First-principles data

(0001)-cut slab of B4 (wurtzite, P63mc) ZnO with 2 cationic layers and vacuum on both sides, 2×2 lateral cell of 36 Å², positive face decorated with OH⁻ and negative face with H⁺, 2 per face per cell by r2SCAN+rVV10 (remark: not checked against measurements) => mean bond length in cation layer 1 (counted from the polarization's positive face) 2.031 Å, mean bond length in cation layer 2 (counted from the polarization's positive face) 1.962 Å
fluorinated m-HfO<sub>2</sub>(-111), F areal density 18.3 × 10¹⁴ cm⁻², ligand transfer F* + BCl3 → Cl* + BFCl2, which hands Cl to a top Hf atom (originally bonded to 5 F and 3 O), periodic surface cell, 1.31 nm² in area by r2SCAN+rVV10 (remark: a surface atom is also pulled from its site; the product has a lower form; the starting site has a lower form; the surface is metastable, as it has a lower form) => length of the new Cl-Hf bond in the product 2.29 Å
gaseous MnO, name: manganese monoxide by r2SCAN-D4//ωB97X-D3(BJ) (remark: not checked against measurements) => adiabatic ionization energy 8.96 eV, vertical electron affinity 1.07 eV, adiabatic electron affinity 1.08 eV, anion vertical detachment energy 1.12 eV
nitrogen substituting for oxygen in amorphous indium gallium oxide with In:Ga = 1:2, O site, d(Ga–O) = 1.88, 1.91, 1.95 Å in the defect-free cell, E<sub>F</sub> = E<sub>CBM</sub>, chemical potentials from ½N<sub>2</sub> and ½O<sub>2</sub> by HSE06 (remark: a learned potential made the glass; not checked against measurements, and a related check on crystals missed; one site in one model) => formation energy (charge +1) 5.47 eV, formation energy (charge -1) 3.29 eV
an intermediate of the gas-phase ligand exchange MoO2I2 + BH3 → MoH(O)2I + BH2I, singlet, whose only reacting bonds are the old Mo-I and the new Mo-H, off the path by ωB97M-V//ωB97X-D3(BJ) (remark: not checked against measurements) => enthalpy at 298 K relative to the separated reactants -113.3 kJ/mol
clean (0001) surface of ruthenium, C atom (bonded to 2 H and 2 C) of intact adsorbed (2,4-dimethylpentadienyl)(ethylcyclopentadienyl)ruthenium, areal coverage of 0.99 per square nanometer by PBEsol ΔSCF on r2SCAN+rVV10 geometries (remark: its lab check passed, but had no case like this; partly dissociated, with a bond stretched by over 18%; the hole is probably overscreened in this small cell; a charge-transfer final state, so the main line may lie higher) => core-level C 1s binding energy (from the Fermi level, calibrated to one measured line) 285.37 eV
the gas-phase reaction MoO2Br2 + cyclo[NHSiH2NHSiH2] → MoO2(cyclo[NSiH2NHSiH2])Br + HBr, second reactant: a molecular model of a silazane ring of two Si; surface modeled: silicon nitride by PW6B95-D3(BJ)//ωB97X-D3(BJ) (remark: not checked against measurements; a structure keeps a stray imaginary mode) => reaction enthalpy at 298 K 18.3 kJ/mol
monoclinic ordered Hf<sub>0.5</sub>Zr<sub>0.5</sub>O<sub>2</sub> in P2<sub>1</sub>, boron at the oxygen position, ordered alloy, lattice site 2a, coordination shell Zr ×2, Hf ×1, O ×1 at avg. 2.21 Å by G0W0 from r2SCAN + r2SCAN relaxation energies (remark: the host's gap may be too narrow; not converged with the cell's size; not checked against measurements) => transition level above valence band (-1/-3) 4.77 eV
bare cobalt(0001), reaction Hf(NMe2)4 → C8H23HfN4* + H* (by C-H scission; Hf(NMe2)4 = tetrakis(dimethylamido)hafnium) at a full inhibitor layer of 3-hexyne (bound by hexyne → C6H9* + ½ H2; 3.4 per nm²), 1.47 nm² supercell, gas pressure 10 Pa by transition-state theory on r2SCAN+rVV10 (remark: not checked against measurements; a higher saddle may lie on the way; with estimated vibrations) => Arrhenius activation energy of the reaction from the adsorbed state (250 °C) 2.22 eV, log10 of the prefactor of the reaction from the adsorbed state in s⁻¹ (250 °C) 9.9, log10 of the rate constant of the reaction from the adsorbed state in s⁻¹ (250 °C) -11.4, log10 of the reaction probability per collision (250 °C) -24.3
HfSiO4 in I41/amd, vacancy of Hf, charge -2 by r2SCAN => Bader charge of O (one atom 1.9 Å from the defect's centre) -0.78 e, Bader charge of O (mean over 3 atoms 2.2 Å from the defect's centre) -1.44 e, Bader charge of O (one atom 2.3 Å from the defect's centre) -0.85 e, Bader charge of O (one atom 2.4 Å from the defect's centre) -1.44 e, Bader charge of O (one atom 2.5 Å from the defect's centre) -1.45 e, Bader charge of O (one atom 2.6 Å from the defect's centre) -1.46 e
reaction Mo((CH3)3CN)2(N(CH3)2)2* + O* → Mo(CH3C(CH2)(CH3)N)((CH3)3CN)(N(CH3)2)2* + OH* on Mo(110) by rev-vdW-DF2 (remark: this method puts whole depositions too far uphill) => reaction energy (each species adsorbed separately) 0.72 eV
gaseous Mg(acac)2(NH3), acac: acetylacetonato by PBE0-D3(BJ) => dipole moment 2.70 D, HOMO energy -6.16 eV, computed HOMO-LUMO gap 5.43 eV, zero-point energy 692.7 kJ/mol, standard entropy at 298 K 630 J/(mol K), harmonic wavenumber of the strongest infrared band 1663 cm-1